Ti4C2SbP(11-20) surface (P-6m2, No. 187), 4.8 Å film by HSE06 hybrid DFT => calculated band gap 0.00 eV
Mo2P3 (C2/m, No. 12) by r2SCAN meta-GGA => formation energy -0.54 eV per atom
BaSrNiMoO6 (F-43m) by DFT (PBEsol) => density 6.408 g/cm³, mean distance to the nearest neighbour 2.105 Å, lattice constant a 7.900 Å, mean distance from Ba to its 12 nearest neighbours 2.793 Å, mean distance from Sr to its 12 nearest neighbours 2.793 Å
BaIr (P63/mmc), neutral Ba vacancy, 32-atom cell, Ba-rich by r²SCAN+D3(BJ)+SOC (remark: doubtful: it includes the strain energy of another functional's geometry) => formation energy 3.45 eV
TiVC2 (P63/mmc), (11-20) surface, 7.4 Å film by HSE06 hybrid DFT => net magnetic moment 0.18 μB per atom
ZrNi2Cu(100) surface (I4/mmm, No. 139), 7.6 Å film by BEEF-vdW => work function 4.16 eV
Y2Sc2BiTe3 (Cmmm) by PET-MAD-S 1.6 (machine-learned potential) => shear modulus (Hill average) 25.85 GPa, Young's modulus (Hill average) 67.77 GPa, highest zone-centre vibration of the computed cell 181.4 cm⁻¹, energy of mixing from Sc4BiTe3 and Y4BiTe3 in the Cmmm structure 16.07 meV/atom, Poisson's ratio (Hill average) 0.311, longitudinal speed of sound in a polycrystal 3.846 km/s
BaPdGe(001) surface (P213, No. 198), 13.5 Å film by HSE06 hybrid DFT => density of states within about 0.2 eV of the Fermi level 0.404 states/eV per atom